Calculated properties

1. MoPdNi2Ge2 (space group P4mm), +3.6% shear strain between [110] and [001]: MACE-MPA-0 (machine-learned potential) energy relative to the unstrained cell 3.489 meV/atom, shear stress 2.266 GPa
2. pyrite-type lead dioxide, (001) biaxial strain, ε_∥ = +1%, ε_⊥ = 0: DFT-r2SCAN energy relative to the unstrained cell 2.359 meV/atom, mean in-plane stress, positive in tension 3.334 GPa
3. BaLuAgS₃ (space group Cmcm), under biaxial strain of -1% in the (001) plane: MACE-MPA-0+D3(BJ) (machine-learned potential) energy relative to the unstrained cell 1.890 meV/atom, mean in-plane stress, positive in tension -1.364 GPa
4. Cs₂CuAuCl₂Br₄ (space group I4/mmm), uniaxial [100] strain of -3%: DFT-PBEsol energy relative to the unstrained cell 1.888 meV/atom, uniaxial stress, positive in tension -0.671 GPa
5. Mo₂InGaO₈ (space group Imm2), strained +4.5% in shear between [001] and [010]: MACE-MPA-0 (machine-learned potential) energy relative to the unstrained cell 6.254 meV/atom, shear stress 3.744 GPa
6. Zr2TiCN2 (space group P3m1), +2.4% shear strain between [0001] and [1-100]: PET-OMAD-S (machine-learned potential) energy relative to the unstrained cell 3.713 meV/atom, shear stress 4.335 GPa
7. Co₃Pt₂Cu (space group C2/m), (001) biaxial strain, ε_∥ = -2.25%, ε_⊥ = 0: EAM (force field) energy relative to the unstrained cell 17.08 meV/atom, mean in-plane stress, positive in tension -10.51 GPa
8. RbSc₅Te₈ (space group C2/m), [100] axis strained by +2%, remaining dimensions unchanged: MACE-MPA-0+D3(BJ) (machine-learned potential) energy relative to the unstrained cell 2.048 meV/atom, uniaxial stress, positive in tension 1.058 GPa
9. nickel, uniaxial [111] strain of +0.75%: MACE-MPA-0 (machine-learned potential) energy relative to the unstrained cell 0.637 meV/atom, uniaxial stress, positive in tension 2.484 GPa
10. In5Ga2AlN8 (space group P3m1), +1.12% shear strain between [1-100] and [11-20]: PET-OMAD-S+D3(BJ) (machine-learned potential) energy relative to the unstrained cell 0.336 meV/atom, shear stress 0.694 GPa
11. CrVZrN₃ (space group P3m1), (0001) biaxial strain, ε_∥ = +1.5%, ε_⊥ = 0: DFT-PBEsol energy relative to the unstrained cell 7.937 meV/atom, mean in-plane stress, positive in tension 9.092 GPa
12. Mn₂SiGe (space group P2₁), under biaxial strain of -0.8% in the (001) plane: PET-OMat-S (machine-learned potential) energy relative to the unstrained cell 1.281 meV/atom, mean in-plane stress, positive in tension -2.150 GPa
13. wurtzite aluminum phosphide, (0001) biaxial strain, ε_∥ = -2.25%, ε_⊥ = 0: CHGNet 0.3.0 (machine-learned potential) energy relative to the unstrained cell 9.338 meV/atom, mean in-plane stress, positive in tension -3.716 GPa
14. Ru₂Ir₉Co (space group P4/mmm), (100) biaxial strain, ε_∥ = +1%, ε_⊥ = 0: SevenNet-l3i5 (machine-learned potential) energy relative to the unstrained cell 6.041 meV/atom, mean in-plane stress, positive in tension 6.607 GPa
15. In₅C₃N (space group P6₃mc), under biaxial strain of -0.75% in the (101̄0) plane: DFT-PBEsol energy relative to the unstrained cell 0.891 meV/atom, mean in-plane stress, positive in tension -1.228 GPa
16. MgZn₆S₆Se (space group R3m), under biaxial strain of -1% in the (0001) plane: PET-OMat-S+D3(BJ) (machine-learned potential) energy relative to the unstrained cell 1.763 meV/atom, mean in-plane stress, positive in tension -1.424 GPa